DFT results

## PbSnCl₄, 2D sheet, +4% uniaxial strain along the shortest lattice vector, other dimensions fixed
GGA-PBE results
electron affinity (EA): 4.4 eV

## In₃TeSeS, 2D sheet
GGA-PBEsol results
electron affinity (EA): 4.2 eV

## GeSe, sheet, +0.8% uniaxial strain in its plane, at right angles to a shortest lattice vector
GGA-PBE results
remark: doubtful
electron affinity (EA): 3.8 eV

## ScTeI, sheet
PW91 results
remark: doubtful
electron affinity (EA): 4.5 eV

## ZnWO4, sheet, +2% biaxial strain in its plane
HSE06 results
electron affinity (EA): 3.8 eV

## ordered Sn₀.₅Ge₀.₅Te, 2D sheet, in-plane εxx = εyy = +4%
LDA results
remark: doubtful
electron affinity (EA): 3.7 eV

## Tl₂Ga₂SeSTe₂, 2D sheet
HSE06+D3(BJ) results
remark: doubtful
electron affinity (EA): 3.8 eV

## ScBiSe₂Te, 2D sheet
PW91 results
remark: doubtful
electron affinity (EA): 4.2 eV

## CaCl₂, 2D sheet, -1.5% in-plane uniaxial strain perpendicular to the shortest lattice vector
r2SCAN+D3(BJ) results
electron affinity (EA): 2.2 eV

## Pb₂Sn₂I₇Br, 2D sheet, in-plane εxx = εyy = +2%
LDA results
remark: doubtful
electron affinity (EA): 4.6 eV

## Bi2Te2S, sheet
GGA-PBE results
electron affinity (EA): 4.5 eV

## Bi₂Se₃, 2D sheet
vdW-DF results
electron affinity (EA): 5.2 eV

## AlI3, sheet, +2% biaxial strain in its plane
r²SCAN results
electron affinity (EA): 3.7 eV

## Re₃Te₂Se₂Br, 2D sheet, in-plane εxx = εyy = +1.5%
GGA-PBE results
electron affinity (EA): 5.0 eV

## BiTeI, 2D sheet, in-plane εxx = εyy = +1%
BLYP results
remark: doubtful
electron affinity (EA): 4.5 eV

## BiSbTe₃, 2D sheet
SCAN results
electron affinity (EA): 4.4 eV